Calculated properties

| Crystal | System | Theory | Remark | Result |
|---|---|---|---|---|
| free pair of neutral strontium and niobium atoms | unrestricted formalism, lowest electronic state obtained | scalar-relativistic r2SCAN | - | expectation value of S² (0.7 Å apart) 0.76; expectation value of S² (0.8 Å apart) 0.77; expectation value of S² (0.9 Å apart) 0.75; expectation value of S² (1 Å apart) 3.76; expectation value of S² (1.1 Å apart) 0.76; expectation value of S² (1.2 Å apart) 3.76 |
| InGaZnO4 (amorphous, bare surface) | C atom (bonded to 3 H and Si; one of 3 alike) of intact adsorbed SiMe3(NMe2), surface coverage 0.86 nm⁻² | PBEsol ΔSCF on r2SCAN+rVV10 geometries | not checked against measurements; one small patch, and a learned potential made the glass | core-level C 1s binding-energy shift (relative to C bonded to 3 H and Si in gaseous SiMe3(NMe2)) 0.21 eV |